Experiment gives SnS2 (P-3m1) an electron affinity of 4.16 eV (single crystal, 300 K, slight surface contamination, possible band bending, XPS and IPES).
Task: estimate the DFT-LDA result for an isolated sheet of SnS2 (R-3m, rhombohedral) (3 layers).
Answer: EA 5.52 eV

Task: estimate the GGA-PBEsol result for the CdSeO4 (1 0 0) surface (Pmn21, orthorhombic) (9.9 Å film).
Answer: EA 5.81 eV

Q: What does GGA-PBEsol give for the orthorhombic KCN (0 0 1) surface (Pmmn, orthorhombic) (15.8 Å film)?
A: The EA is 1.90 eV.

Task: estimate the GGA-PBEsol result for the Zn3S2Te (10-10) surface (P63mc, hexagonal) (6.8 Å film).
Answer: EA 4.01 eV

Task: estimate the HSE result for the Li3SbO4 (1 1 0) surface (P2/c, monoclinic) (7.6 Å film).
Answer: EA 2.39 eV

Q: What does HISS give for the MgHfNi2Bi2 (1 1 0) surface (I-42d, tetragonal) (6.5 Å film)?
A: The EA is 3.96 eV.

Q: What does r²SCAN give for the (100) surface of CsRbBi2S4 (C2) (7.8 Å film)?
A: The EA is 2.27 eV.

Q: What does MS0 give for the Cu2HgSiS3Se (0 1 0) surface (Cm, monoclinic) (7.8 Å film)?
A: The EA is 4.43 eV.